With r2SCAN, we obtain for orthorhombic CuHfSn in Pnma a volume of 18 Å³/atom.